Pb2Se3Sn (P-3m1, #164), neutral missing lead atom, 24-atom cell / r2SCAN meta-GGA / average outward movement of the atoms coordinating the defect site 0.175 Å / greatest distance moved by any host atom 0.262 Å
C2Nb2TaTi (P3m1, #156), neutral niobium on the tantalum site, 24-atom cell / GGA-PBEsol / average outward movement of the atoms coordinating the defect site 0.006 Å / greatest distance moved by any host atom 0.006 Å
cubic Laves phase SrPd2 (Fd-3m), neutral Pd vacancy, 24-atom cell / GGA-PBEsol / average outward movement of the atoms coordinating the defect site 0.013 Å / greatest distance moved by any host atom 0.035 Å
O3SiZn (Cm, #8), neutral missing silicon atom (5-fold site), 30-atom cell / GGA-PBEsol / average outward movement of the atoms coordinating the defect site 0.255 Å / greatest distance moved by any host atom 0.427 Å
Cd3Os4Si3 (C2/m, #12), neutral missing cadmium atom (next to 4 Cd and 8 Os), 30-atom cell / r2SCAN meta-GGA / average outward movement of the atoms coordinating the defect site -0.165 Å / greatest distance moved by any host atom 1.110 Å
HfN6Zr5 (P2/m, #10), neutral missing nitrogen atom (site 2 of 4), 24-atom cell / GGA-PBEsol / average outward movement of the atoms coordinating the defect site 0.046 Å / greatest distance moved by any host atom 0.050 Å
InGa2Al3N6 (Cm), neutral Al vacancy (site 3 of 3), 36-atom cell / GGA-PBE / average outward movement of the atoms coordinating the defect site 0.296 Å / greatest distance moved by any host atom 0.305 Å
HfO4Sn (Cmmm, #65), neutral missing oxygen atom (next to 1 Hf and 2 Sn), 24-atom cell / GGA-PBE / average outward movement of the atoms coordinating the defect site -0.047 Å / greatest distance moved by any host atom 0.150 Å
Co7Ge6Hf4 (Im-3m, #229), neutral missing cobalt atom (4-fold site), 34-atom cell / GGA-PBEsol / average outward movement of the atoms coordinating the defect site -0.076 Å / greatest distance moved by any host atom 0.076 Å
Li5O5Ta (C2/m, #12), neutral missing lithium atom (site 1 of 3), 33-atom cell / GGA-PBEsol / average outward movement of the atoms coordinating the defect site 0.115 Å / greatest distance moved by any host atom 0.178 Å
SiGe (P3m1), neutral Si vacancy (site 3 of 4), 32-atom cell / GGA-PBEsol / average outward movement of the atoms coordinating the defect site -0.204 Å / greatest distance moved by any host atom 0.423 Å
AsGaInP (Pmm2, #25), neutral missing arsenic atom, 32-atom cell / r2SCAN meta-GGA / average outward movement of the atoms coordinating the defect site -0.176 Å / greatest distance moved by any host atom 0.537 Å
SnPt3S2Se6 (P3m1), neutral S vacancy (next to 3 Sn), 36-atom cell / r2SCAN+D3(BJ) / average outward movement of the atoms coordinating the defect site 0.053 Å / greatest distance moved by any host atom 0.661 Å
GaIn2Sb3 (P3m1, #156), neutral missing antimony atom (next to 1 Ga and 3 In), 24-atom cell / r2SCAN meta-GGA / average outward movement of the atoms coordinating the defect site -0.216 Å / greatest distance moved by any host atom 0.418 Å
PdPt3S4 (Fmmm), neutral Pd-on-Pt antisite (site 2 of 2), 24-atom cell / r2SCAN meta-GGA / average outward movement of the atoms coordinating the defect site 0.010 Å / greatest distance moved by any host atom 0.011 Å
AsBi3Ca2Mg4 (P3m1, #156), neutral missing bismuth atom (site 3 of 3), 30-atom cell / r2SCAN meta-GGA / average outward movement of the atoms coordinating the defect site -0.111 Å / greatest distance moved by any host atom 0.348 Å